{"compound": "the reaction Ru(acac)2* + O* → Ru(CH3C(O)CHC(CH2)O)(acac)* + OH* on Ru(10-15)", "system": "acac: acetylacetonate", "method": "RPBE//rev-vdW-DF2", "remark": "this method puts whole depositions too far uphill", "reaction energy with each species adsorbed separately [eV]": -0.25}
{"compound": "surface reaction CHC_ads → C2_ads + H_ads on single-crystal Mo(321)", "method": "RPBE//rev-vdW-DF2", "remark": "not checked against measurements", "reaction energy with each species adsorbed separately [eV]": -0.24}